Computed values

At the LDA level, antipolar Pbca-ZrO2 with 6.25% of the host cations replaced by silicon (clamped to the polar phase's (111) plane at -2% biaxial strain, in its own lowest orientation, one quasi-random Zr30Si2O64 cell) (remark: not checked against measurements) shows a pseudocubic lattice parameter, shortest axis of 4.955 Å, an intermediate pseudocubic lattice parameter of 5.014 Å and a longest edge of the pseudocubic cell of 5.148 Å.

According to LDA, tetragonal P42/nmc Hf0.5Zr0.5O2 with La substituting 6.25% of the cation sites and F substituting 3.12% of the anion sites (stress-free, one quasi-random Hf15Zr15La2O62F2 cell) (remark: not checked against measurements) has a pseudocubic lattice parameter, shortest axis of 5.054 Å, an intermediate pseudocubic lattice parameter of 5.077 Å and a longest edge of the pseudocubic cell of 5.133 Å.

According to LDA, polar orthorhombic (Pca21) ZrO2 with Al on 6.25% of the cation sites and compensating vacancies on 1.56% of the O sites (clamped to the polar phase's (111) plane at +2% biaxial strain, in its own lowest orientation, one quasi-random Zr30Al2O63 cell) (remark: not checked against measurements; the best-oriented polar phase is strongly distorted) has a pseudocubic lattice parameter, shortest axis of 5.030 Å, an intermediate pseudocubic lattice parameter of 5.036 Å and a longest edge of the pseudocubic cell of 5.236 Å.

At the HSE level, Ti-substituted ZrO2 (monoclinic, P21/c) with a Ti cation fraction of 12.5% (stress-free, one quasi-random Zr28Ti4O64 cell) (remark: not checked against measurements) shows a pseudocubic lattice parameter, shortest axis of 5.107 Å, an intermediate pseudocubic lattice parameter of 5.158 Å and a longest edge of the pseudocubic cell of 5.302 Å.

At the GGA-PBEsol level, Sn-substituted Hf0.5Zr0.5O2 (monoclinic, P21/c) with a Sn cation fraction of 37.5% (stress-free, one quasi-random Sn12Hf10Zr10O64 cell) (remark: not checked against measurements; the monoclinic phase is strongly distorted) shows a pseudocubic lattice parameter, shortest axis of 5.056 Å, an intermediate pseudocubic lattice parameter of 5.141 Å and a longest edge of the pseudocubic cell of 5.444 Å.

At the r²SCAN level, polar orthorhombic (Pca21) Hf0.5Zr0.5O2 with Al on 6.25% of the cation sites and compensating vacancies on 1.56% of the O sites (clamped to the polar phase's (111) plane at +3% biaxial strain, in its own lowest orientation, one quasi-random Hf15Zr15Al2O63 cell) (remark: not checked against measurements; the best-oriented polar phase is strongly distorted) shows a pseudocubic lattice parameter, shortest axis of 5.093 Å, an intermediate pseudocubic lattice parameter of 5.137 Å and a longest edge of the pseudocubic cell of 5.263 Å.

According to r²SCAN, centrosymmetric orthorhombic (Pbcn) HfO2 with Pb dopants on 3.12% of the metal sites and dopant-compensating vacancies on 1.56% of the O sites (stress-free, one quasi-random Hf31PbO63 cell) (remark: not checked against measurements) has a pseudocubic lattice parameter, shortest axis of 4.914 Å, an intermediate pseudocubic lattice parameter of 5.229 Å and a longest edge of the pseudocubic cell of 5.736 Å.

At the r²SCAN level, oxygen-deficient antipolar Pbca Hf0.5Zr0.5O2 with cation fractions of 12.5% La and 6.25% Ge compensated by vacancies at 3.12% of the oxygen positions (stress-free, one quasi-random Hf13Zr13La4Ge2O62 cell) (remark: not checked against measurements) shows a pseudocubic lattice parameter, shortest axis of 5.112 Å, an intermediate pseudocubic lattice parameter of 5.164 Å and a longest edge of the pseudocubic cell of 5.279 Å.

At the r²SCAN level, the antipolar Pbca phase of ZrO2 with 3.12% cation-site Gd and 1.56% anion-site F substitution (stress-free, one quasi-random Zr31GdO63F cell) (remark: not checked against measurements) shows a pseudocubic lattice parameter, shortest axis of 5.057 Å, an intermediate pseudocubic lattice parameter of 5.113 Å and a longest edge of the pseudocubic cell of 5.279 Å.

According to r2SCAN+rVV10, HfO2 in the centrosymmetric orthorhombic Pbcn structure with yttrium and scandium substituting for 3.12% and 3.12% of the cations, respectively, and charge-balancing vacancies at 1.56% of the oxygen positions (stress-free, one quasi-random Hf30YScO63 cell) (remark: not checked against measurements) has a pseudocubic lattice parameter, shortest axis of 4.948 Å, an intermediate pseudocubic lattice parameter of 5.197 Å and a longest edge of the pseudocubic cell of 5.652 Å.

According to r2SCAN+rVV10, oxygen-deficient antipolar Pbca ZrO2 with cation fractions of 6.25% Gd and 3.12% Ce compensated by vacancies at 1.56% of the oxygen positions (stress-free, one quasi-random Zr29Gd2CeO63 cell) (remark: not checked against measurements) has a pseudocubic lattice parameter, shortest axis of 5.075 Å, an intermediate pseudocubic lattice parameter of 5.137 Å and a longest edge of the pseudocubic cell of 5.282 Å.

According to r²SCAN, HfO2 in the antipolar Pbca structure, dual-substituted on the cation sublattice with 3.12% Gd and 3.12% Nb (stress-free, one quasi-random Hf30GdNbO64 cell) (remark: not checked against measurements) has a pseudocubic lattice parameter, shortest axis of 5.015 Å, an intermediate pseudocubic lattice parameter of 5.071 Å and a longest edge of the pseudocubic cell of 5.236 Å.

According to r2SCAN+rVV10, Si:Hf0.5Zr0.5O2, monoclinic P21/c, with Si on 6.25% of cation sites and uncompensated V_O on 3.12% of O sites (stress-free, one quasi-random Hf15Zr15Si2O62 cell) (remark: not checked against measurements) has a pseudocubic lattice parameter, shortest axis of 5.110 Å, an intermediate pseudocubic lattice parameter of 5.112 Å and a longest edge of the pseudocubic cell of 5.331 Å.

At the r2SCAN+rVV10 level, praseodymium-doped tetragonal ZrO2 (space group P42/nmc) with Pr on 6.25% of its cation sites and compensating vacancies on 1.56% of its O sites (stress-free, one quasi-random Zr30Pr2O63 cell) (remark: not checked against measurements) shows a pseudocubic lattice parameter, shortest axis of 5.114 Å, an intermediate pseudocubic lattice parameter of 5.117 Å and a longest edge of the pseudocubic cell of 5.216 Å.

According to r2SCAN+rVV10, P21/c monoclinic ZrO2 with 6.25% La and 3.12% Si cation-site substitution and 1.56% compensating O-site vacancies (stress-free, one quasi-random Zr29La2SiO63 cell) (remark: not checked against measurements; the monoclinic phase is strongly distorted) has a pseudocubic lattice parameter, shortest axis of 5.192 Å, an intermediate pseudocubic lattice parameter of 5.201 Å and a longest edge of the pseudocubic cell of 5.376 Å.

At the HSE level, Ti-substituted ZrO2 (monoclinic, P21/c) with a Ti cation fraction of 25% (stress-free, one quasi-random Zr24Ti8O64 cell) (remark: not checked against measurements) shows a pseudocubic lattice parameter, shortest axis of 5.074 Å, an intermediate pseudocubic lattice parameter of 5.107 Å and a longest edge of the pseudocubic cell of 5.297 Å.